Simulation summary

| Compound | Space group | Case | Functional | Remark | Result | measured |
|---|---|---|---|---|---|---|
| CdSn₂Se₂Te | C2, no. 5 | - | WC | - | density of states within about 0.4 eV of the Fermi level 0.162 states/eV per atom | - |
| Pd₈In₂Se | P4/mmm, no. 123 | sheared by +2.25% between the [100] and [001] axes | optB88-vdW | - | density of states within about 0.4 eV of the Fermi level 0.346 states/eV per atom | - |
| LiTi₂S₄ | Fd3̄m, no. 227 | - | TPSS | doubtful | density of states within about 0.4 eV of the Fermi level 0.485 states/eV per atom | - |
| HfTa2WC4 | R3m | -3% biaxial strain in the (0001) plane | LAK | - | density of states within about 0.4 eV of the Fermi level 0.274 states/eV per atom | - |
| RbFe₂Bi₂ | I4/mmm, no. 139 | without spin polarization | r²SCAN | - | density of states within about 0.4 eV of the Fermi level 1.170 states/eV per atom | - |
| Ni₂Al₅ | P6₃/mmc, no. 194 | - | PW91 | - | density of states within about 0.4 eV of the Fermi level 0.356 states/eV per atom | - |
| ordered W₀.₅Mo₀.₅Al₅ | P312, no. 149 | ε_biax = +2% in the (101̄0) plane | PBE | - | density of states within about 0.4 eV of the Fermi level 0.205 states/eV per atom; energy relative to the unstrained cell 10.28 meV/atom; mean in-plane stress, positive in tension 5.228 GPa | - |
| PtPdGeSi | Cc, no. 9 | - | PBE | - | density of states within about 0.4 eV of the Fermi level 0.261 states/eV per atom | - |
| ScRh₆C₂Se₂ | Pm, no. 6 | ε_biax = +3% in the (010) plane | PBE | - | density of states within about 0.4 eV of the Fermi level 0.611 states/eV per atom | - |
| Nb₄V₂C₃N₃ | P3m1, no. 156 | ε_biax = +3% in the (112̄0) plane | PBE | - | density of states within about 0.4 eV of the Fermi level 0.529 states/eV per atom | - |
| Fe | I4/mmm, no. 139 | - | PBEsol | - | density of states within about 0.4 eV of the Fermi level 1.321 states/eV per atom; largest spin moment on one atom 1.300 μB | Fe (γ (fcc)): ordered moment 0.7 μB (for Fe, precipitates in fcc copper, 1.5-4.6 K, neutron diffraction) |
| WReO6 | P4/mmm | - | PW91 | - | density of states within about 0.4 eV of the Fermi level 0.162 states/eV per atom | - |
| Mn2InSb | P-6m2 | - | PBEsol | - | density of states within about 0.4 eV of the Fermi level 0.723 states/eV per atom; spin polarisation near the Fermi level -18.18 %; largest spin moment on one atom 2.422 μB | - |
| MnGa₄ | Im3̄m, no. 229 | -3% uniaxial deformation along [111] | PBE | doubtful | density of states within about 0.4 eV of the Fermi level 0.356 states/eV per atom | - |
| Ag₅Al₃Sb₄ | Pmm2, no. 25 | - | LDA | - | density of states within about 0.4 eV of the Fermi level 0.374 states/eV per atom | - |
| HfV₃Si₈ | Amm2, no. 38 | +1.5% uniaxial deformation along [001] | rSCAN | - | density of states within about 0.4 eV of the Fermi level 0.467 states/eV per atom | - |
| Fe₃S₄ | Fd3̄m, no. 227 | - | PBEsol | - | density of states within about 0.4 eV of the Fermi level 0.928 states/eV per atom; spin polarisation near the Fermi level -35.33 %; largest spin moment on one atom 1.548 μB | - |
| TiV₂NbO₈ | Pmmm, no. 47 | at 20 GPa | PBEsol | - | density of states within about 0.4 eV of the Fermi level 0.458 states/eV per atom; spin polarisation near the Fermi level 73.93 %; largest spin moment on one atom 1.011 μB | - |
| CsBa₂ | P6₃/mmc, no. 194 | lattice parameters set to CsK₂ values | r²SCAN | - | density of states within about 0.4 eV of the Fermi level 1.469 states/eV per atom | - |
| ordered Sn₀.₅Si₂.₅Ge₂C | Pm, no. 6 | - | optB88-vdW | doubtful | density of states within about 0.4 eV of the Fermi level 0.224 states/eV per atom | - |
| HfTi₂VO₈ | Cmmm, no. 65 | ε_biax = +1.6% in the (010) plane | LDA | doubtful: the average over energy may be far from the value at the Fermi level itself, and can even change the other way | density of states within about 0.4 eV of the Fermi level 0.295 states/eV per atom; spin polarisation near the Fermi level 76.58 % | - |
| Ta₄AlC₃ MAX phase | - | ε_biax = +1.2% in the (0001) plane | PBE | - | density of states within about 0.4 eV of the Fermi level 0.300 states/eV per atom | - |
| Hf4SiC | Imma | - | PBE | - | density of states within about 0.4 eV of the Fermi level 0.585 states/eV per atom | - |
| ordered Nb₀.₅Ta₀.₅N | P6̄m2, no. 187 | - | PBEsol | - | density of states within about 0.4 eV of the Fermi level 0.195 states/eV per atom | - |
| NiZnO₂ | Cm, no. 8 | - | SCAN | not the ground state | density of states within about 0.4 eV of the Fermi level 0.375 states/eV per atom; largest spin moment on one atom 1.490 μB | - |
| NbTiAl₁₀ | P312, no. 149 | - | vdW-DF-cx | doubtful | density of states within about 0.4 eV of the Fermi level 0.627 states/eV per atom | - |
| TiRuIr2O8 | Cmm2 | -1.6% uniaxial strain along [010] | PBE | - | density of states within about 0.4 eV of the Fermi level 0.491 states/eV per atom; energy relative to the unstrained cell 3.483 meV/atom; uniaxial stress, positive in tension -6.239 GPa | - |
| Ni₂Zn₃Si | Fd3̄m, no. 227 | at 9 GPa | PBE | doubtful | density of states within about 0.4 eV of the Fermi level 0.297 states/eV per atom | - |
| AgSe | C2/c, no. 15 | - | LAK | - | density of states within about 0.4 eV of the Fermi level 0.363 states/eV per atom | - |
| Ni4GeSi3 | Cmc21 | - | r²SCAN | - | density of states within about 0.4 eV of the Fermi level 0.258 states/eV per atom | - |
| RhCo₃ | P6̄m2, no. 187 | - | PBE | - | density of states within about 0.4 eV of the Fermi level 1.117 states/eV per atom; largest spin moment on one atom 1.689 μB | - |
| WIrO₄ | P4̄2₁m, no. 113 | - | PBEsol | - | density of states within about 0.4 eV of the Fermi level 0.458 states/eV per atom | - |